r2SCAN+rVV10 gives a full inhibitor layer of benzenethiol (bound by PhSH + NH2* → C6H5S* + NH3) on a-Si$_{3}$N$_{4}$ with 4.3 NH$_{2}$/nm² and 4.3 NH/nm² (lateral cell area 1.16 nm², 3.4 molecules per square nanometre) (remark: one patch of a glass that a learned potential made; the slab has a lower form; this layer may not form) a mean length of the S-Si bonds to the surface of 2.17 Å, a mean Bader charge of a molecule's largest adsorbed fragment of -0.71 e and a change in the cell's dipole moment from the uninhibited surface (positive if its positive end points outward) of -0.42 e Å.

r2SCAN+rVV10 predicts that an inhibitor layer of butanethiol (bound by BuSH + NH2* → C4H9S* + NH3) on 2×1 reconstruction of Si(100) with one NH$_{2}$ and one H coadsorbed on each dimer and NH$_{2}$ at the same end of every dimer in a row (lateral cell area 1.18 nm², 0.8 molecules per square nanometre) (remark: this layer may not form) has a mean length of the S-Si bonds to the surface of 2.15 Å, a mean Bader charge of a molecule's largest adsorbed fragment of -0.70 e and a change in the cell's dipole moment from the uninhibited surface (positive if its positive end points outward) of 0.05 e Å.